{"compound": "the gas-phase reaction TiH4 + NH3 → TiH3(NH2) + H2", "method": "PBE0-D3(BJ)", "remark": "not checked against measurements", "reaction enthalpy at 298 K [kJ/mol]": -130.0, "entropy of reaction at 298 K and 1 bar [J/(mol K)]": 7}